First-principles data

crystal  case  theory  remark  top filled electronic level, measured from the vacuum level on the side where the atom sits [eV]  lowest unoccupied level relative to vacuum on the atom side [eV]
one Cd atom on defect-free freestanding single-layer GaSe  adsorption configuration, supercell of 64 atoms excluding the adatom  r²SCAN+rVV10  -  -5.52  -3.50
one lead atom on free-standing monolayer 1H-WSe2 with a vacancy of one tungsten and all its six selenium neighbours  adsorption configuration, supercell of 74 atoms excluding the adatom  r²SCAN+rVV10  -  -5.29  -4.97
lone Pb atom on a free-standing 1H-MoS2 sheet, one layer thick, with Re substituting for one Mo  adsorption configuration, supercell of 81 atoms excluding the adatom  r²SCAN+rVV10  the spin state depends on the k-mesh  -4.30  -4.14